With r²SCAN ΔSCF on r²SCAN+rVV10 geometries, we obtain for a surface Ge atom (bonded to H and 2 Ge, and to C of the adsorbate; 0.1 Å above the adsorbate-free surface's top heavy atom) beside reacted CO (inserted into a surface Ge-Si bond) on Si0.5Ge0.5(100)-(2×1), with one H on each dimer atom (coverage 0.82 per nm²) (remark: one random arrangement of the alloy; a 3p hole stands in for the 3d one; other products may be lower) an E_B(Ge 3d5/2) (adsorbate-free surface E_vac = 0, calibrated to one experimental line) of 33.85 eV, a germanium 3d5/2 core-electron binding energy shift (ΔCEBE) from the same level in the substrate of 0.22 eV, a Ge 3d5/2 BE shift from the substrate line (initial-state part only) of -0.04 eV and a final-state component of the Ge 3d5/2 CLS (referenced to the substrate line) of 0.26 eV.

Calculations on an O atom (bonded to 2 Ga and 1 Zn at 1.84 to 2.00 Å) in a-InGaZnO (In:Ga:Zn = 1:3:2) (defect-free, quenched sample 7) with r²SCAN with semicore states (remark: such values missed their lab check; a learned potential made the glass) yield a C_Q (e²qQ/h) of ¹⁷O of 4.09 MHz.